1. monoclinic HfO2 in P21/c, B_i, in the q = -1 charge state: r²SCAN (remark: such values missed their lab check, which had only other elements; the frozen core may make Hf's shifts 10 to 20% too large) hafnium 4f initial-state core-level shift (CLS) in binding energy with respect to the pristine crystal, for the one atom with the lower value among 2 inequivalent types 2.3 Å from the center of the defect -0.70 eV, Hf 4f BE shift vs. defect-free bulk in the initial-state approximation (single atom 2.3 Å from the defect centre, higher-valued of 2 environments at this distance) -0.53 eV, Hf 4f EB(defective) − EB(pristine) in the initial-state picture for an atom 2.4 Å from the defect centre -0.38 eV, hafnium 4f initial-state core-level shift (CLS) in binding energy with respect to the pristine crystal, for the one atom with the lower value among 2 inequivalent types 3.1 Å from the center of the defect -0.21 eV, Hf 4f BE shift vs. defect-free bulk in the initial-state approximation (single atom 3.1 Å from the defect centre, higher-valued of 2 environments at this distance) 0.06 eV, Hf 4f EB(defective) − EB(pristine) in the initial-state picture for an atom 4.7 Å from the defect centre -0.36 eV